Calculated properties

crystal; space group; method; result
cubic MnCo₂; Fd-3m, cubic; DFT (PBEsol); "density of states N(E) averaged over approximately EF ± 0.2 eV 1.103 states/eV per atom; near-EF spin polarization -55.39 %; modulus of rigidity (Hill average) 71.11 GPa; Young's modulus (Voigt–Reuss–Hill average) 189.0 GPa; elastic modulus C11 244.7 GPa; elastic modulus C12 154.0 GPa"
Ni2AgAu; P2/m; MS-PBEl; "density of states N(E) averaged over approximately EF ± 0.2 eV 0.722 states/eV per atom; avg. Fermi velocity vF 3.378 10⁵ m/s; near-EF spin polarization -61.41 %; maximum local spin moment 0.918 μ_B"